Computed values

RbLu2CuSeS3 [Cmcm, no. 63] by DFT-r2SCAN -> main component Vzz of the EFG tensor at Rb -2.03 ×10²¹ V/m², η of the EFG at Rb 0.33, Rb quadrupolar coupling magnitude 6.55 MHz, position of the highest-frequency peak in the rubidium NQR spectrum 3.33 MHz, main component Vzz of the EFG tensor at Lu 3.97 ×10²¹ V/m², η of the EFG at Lu 0.24
K2SnBi [Pbcm, no. 57] by r2SCAN+rVV10 -> main component Vzz of the EFG tensor at Sn 12.0 ×10²¹ V/m², η of the EFG at Sn 0.67, main component Vzz of the EFG tensor at Bi -70.0 ×10²¹ V/m², η of the EFG at Bi 0.37, Bi quadrupolar coupling magnitude 714 MHz, position of the highest-frequency peak in the bismuth NQR spectrum 118 MHz
La2Sc2As2O [I4/mmm, no. 139] by DFT-r2SCAN -> main component Vzz of the EFG tensor at O 1.85 ×10²¹ V/m², η of the EFG at O 0.00, O quadrupolar coupling magnitude 1.15 MHz, position of the highest-frequency peak in the oxygen NQR spectrum 0.344 MHz
Fe2GaO2(BO3) [Pbam, no. 55] by r2SCAN+U -> main component Vzz of the EFG tensor at Ga -3.69 ×10²¹ V/m², η of the EFG at Ga 0.88, Ga quadrupolar coupling magnitude 15.3 MHz, position of the highest-frequency peak in the gallium NQR spectrum 8.56 MHz, main component Vzz of the EFG tensor at B 2.62 ×10²¹ V/m², η of the EFG at B 0.04
CeAgCl5 [C2/c, no. 15] by r2SCAN+rVV10 -> main component Vzz of the EFG tensor at Ag 3.96 ×10²¹ V/m², η of the EFG at Ag 0.91, main component Vzz of the EFG tensor at Ce 11.8 ×10²¹ V/m², η of the EFG at Ce 0.19
Zn2In [Fd-3m] by DFT-r2SCAN -> main component Vzz of the EFG tensor at Zn -2.86 ×10²¹ V/m², η of the EFG at Zn 0.00, Zn quadrupolar coupling magnitude 8.44 MHz, position of the highest-frequency peak in the zinc NQR spectrum 2.53 MHz, main component Vzz of the EFG tensor at In 0.00 ×10²¹ V/m²
LaFe2Al9 [P6/mmm, no. 191] by DFT-r2SCAN -> main component Vzz of the EFG tensor at La -5.14 ×10²¹ V/m², η of the EFG at La 0.00, La quadrupolar coupling magnitude 25.6 MHz, position of the highest-frequency peak in the lanthanum NQR spectrum 5.49 MHz, main component Vzz of the EFG tensor at Fe 0.72 ×10²¹ V/m², η of the EFG at Fe 0.00
HfNi4Zn8 [I4/mmm, no. 139] by DFT-r2SCAN -> main component Vzz of the EFG tensor at Hf 14.2 ×10²¹ V/m², η of the EFG at Hf 0.00, Hf quadrupolar coupling magnitude 1155 MHz, position of the highest-frequency peak in the hafnium NQR spectrum 248 MHz, main component Vzz of the EFG tensor at Ni -1.86 ×10²¹ V/m², η of the EFG at Ni 0.36
C14H10FN3O [P-1, no. 2] by r2SCAN+rVV10 -> main component Vzz of the EFG tensor at O -12.8 ×10²¹ V/m², η of the EFG at O 0.55, O quadrupolar coupling magnitude 7.95 MHz, position of the highest-frequency peak in the oxygen NQR spectrum 2.26 MHz, main component Vzz of the EFG tensor at F 27.4 ×10²¹ V/m², η of the EFG at F 0.14
CaPdZn [C2/m, no. 12] by DFT-r2SCAN -> main component Vzz of the EFG tensor at Ca 0.54 ×10²¹ V/m², η of the EFG at Ca 0.97, Ca quadrupolar coupling magnitude 0.534 MHz, position of the highest-frequency peak in the calcium NQR spectrum 0.103 MHz, main component Vzz of the EFG tensor at Pd -6.16 ×10²¹ V/m², η of the EFG at Pd 0.79
Sr2GaSn2 [C2/m] by DFT-r2SCAN -> main component Vzz of the EFG tensor at Ga 1.25 ×10²¹ V/m², η of the EFG at Ga 0.63, Ga quadrupolar coupling magnitude 5.17 MHz, position of the highest-frequency peak in the gallium NQR spectrum 2.75 MHz
RhPt3Ge2 [Pmc2_1, no. 26] by DFT-r2SCAN -> main component Vzz of the EFG tensor at Rh -0.97 ×10²¹ V/m², η of the EFG at Rh 0.88
BaMg2AgAu [I4mm] by DFT-r2SCAN -> main component Vzz of the EFG tensor at Ba 1.56 ×10²¹ V/m², η of the EFG at Ba 0.00, Ba quadrupolar coupling magnitude 8.93 MHz, position of the highest-frequency peak in the barium NQR spectrum 4.46 MHz, main component Vzz of the EFG tensor at Mg 0.34 ×10²¹ V/m², η of the EFG at Mg 0.63
Y2O2S (yttrium oxysulfide) [Immm, no. 71] by DFT-r2SCAN -> main component Vzz of the EFG tensor at Y 3.78 ×10²¹ V/m², η of the EFG at Y 0.25, main component Vzz of the EFG tensor at O 0.56 ×10²¹ V/m², η of the EFG at O 0.70, O quadrupolar coupling magnitude 0.348 MHz, position of the highest-frequency peak in the oxygen NQR spectrum 0.097 MHz
ScZr5Au6 [Cm, no. 8] by DFT-r2SCAN -> main component Vzz of the EFG tensor at Sc 1.37 ×10²¹ V/m², η of the EFG at Sc 0.66, Sc quadrupolar coupling magnitude 7.28 MHz, position of the highest-frequency peak in the scandium NQR spectrum 1.49 MHz
MnAu2Zn3 [Cmmm, no. 65] by DFT-r2SCAN -> main component Vzz of the EFG tensor at Mn 1.58 ×10²¹ V/m², η of the EFG at Mn 0.63, Mn quadrupolar coupling magnitude 12.6 MHz, position of the highest-frequency peak in the manganese NQR spectrum 3.55 MHz
CaZnAl2 [Cmcm, no. 63] by DFT-r2SCAN -> main component Vzz of the EFG tensor at Zn 2.64 ×10²¹ V/m², η of the EFG at Zn 0.42, Zn quadrupolar coupling magnitude 7.78 MHz, position of the highest-frequency peak in the zinc NQR spectrum 2.26 MHz
La2MnNi9 [Cmmm, no. 65] by DFT-r2SCAN -> main component Vzz of the EFG tensor at La 7.25 ×10²¹ V/m², η of the EFG at La 0.04, La quadrupolar coupling magnitude 36.1 MHz, position of the highest-frequency peak in the lanthanum NQR spectrum 7.74 MHz, main component Vzz of the EFG tensor at Mn 7.62 ×10²¹ V/m², η of the EFG at Mn 0.77
Ag8Zn2Sn [C2/m] by DFT-r2SCAN -> main component Vzz of the EFG tensor at Zn 5.44 ×10²¹ V/m², η of the EFG at Zn 0.34, Zn quadrupolar coupling magnitude 16.1 MHz, position of the highest-frequency peak in the zinc NQR spectrum 4.71 MHz, main component Vzz of the EFG tensor at Sn 8.60 ×10²¹ V/m², η of the EFG at Sn 0.12
Ti4InC2S [P-6m2, no. 187] by DFT-r2SCAN -> main component Vzz of the EFG tensor at S 2.49 ×10²¹ V/m², η of the EFG at S 0.00, S quadrupolar coupling magnitude 4.17 MHz, position of the highest-frequency peak in the sulfur NQR spectrum 2.09 MHz
Sr3NAt3 [C2/m, no. 12] by r2SCAN+rVV10 -> main component Vzz of the EFG tensor at N 1.65 ×10²¹ V/m², η of the EFG at N 0.27, N quadrupolar coupling magnitude 0.815 MHz, position of the highest-frequency peak in the nitrogen NQR spectrum 0.666 MHz
Cs2AuNbS4 [Fddd, no. 70] by r2SCAN+rVV10 -> main component Vzz of the EFG tensor at Cs 6.00 ×10²¹ V/m², η of the EFG at Cs 0.99, Cs quadrupolar coupling magnitude 0.497 MHz, position of the highest-frequency peak in the cesium NQR spectrum 0.095 MHz, main component Vzz of the EFG tensor at Nb -2.67 ×10²¹ V/m², η of the EFG at Nb 0.89
La12Co6Si [Im-3, no. 204] by DFT-r2SCAN -> main component Vzz of the EFG tensor at La 7.17 ×10²¹ V/m², η of the EFG at La 0.76, La quadrupolar coupling magnitude 35.7 MHz, position of the highest-frequency peak in the lanthanum NQR spectrum 7.18 MHz, main component Vzz of the EFG tensor at Co -3.60 ×10²¹ V/m², η of the EFG at Co 0.10
TiNbMoGa [P4mm, no. 99] by DFT-r2SCAN -> main component Vzz of the EFG tensor at Ga -3.96 ×10²¹ V/m², η of the EFG at Ga 0.00, Ga quadrupolar coupling magnitude 16.4 MHz, position of the highest-frequency peak in the gallium NQR spectrum 8.19 MHz